Computed values

* InGaZnO4 (amorphous, low density, 4.75 g/cm³), O atom (bonded to 2 In and 1 Ga; 3.87 Å from the defect) at an O vacancy holding one H (charge +1; as H on metal; the missing O was bonded to 2 In and 1 Ga; nearest metals Ga at 1.8 Å, In at 2.3 Å, In at 2.4 Å, Ga at 3.3 Å and Zn at 3.4 Å): LAK on r2SCAN geometries (remark: such values missed their lab check; a learned potential made the glass) quadrupole coupling C_Q of ¹⁷O 4.57 MHz